First-principles data

compound, space group, case, theory, VBM depth below vacuum [eV]
AlIn3Sb4, "P-43m, #215", "(110) face, InAlSb2-terminated, with In2Sb2 beneath, from the bulk band edges", HSE06 hybrid DFT, 5.0
As2CaMn2, "P-3m1, #164", "(10-11) face, Mn-terminated, with As beneath, from the bulk band edges", HSE06 hybrid DFT, 3.6
RbLiF2, C2/c, "(010) surface, ending in 2 Rb over F, from the bulk band edges", r2SCAN meta-GGA, 6.4
Sr2BN2I, P21/m, "(10-1) surface, ending in 2 I over Sr, from the bulk band edges", HSE06 hybrid DFT, 5.9
BeMgP4Sn2, "I-4, #82", "(112) face, terminated by P (out of 3 P), with P beneath, from the bulk band edges", r2SCAN meta-GGA, 5.5
cubic cesium germanium tribromide, "Pm-3m, #221", "(221) face, GeBr2-terminated, with CsBr beneath, from the bulk band edges", HSE06 hybrid DFT, 4.8
CsPPbSe4, "Pnma, #62", "(100) face, Cs-terminated, with Se beneath, from the bulk band edges", HSE06 hybrid DFT, 4.0
AlAs3Ba3, "Cmce, #64", "(100) face, terminated by 2 Ba, with 2 As beneath, from the bulk band edges", HSE06 hybrid DFT, 3.2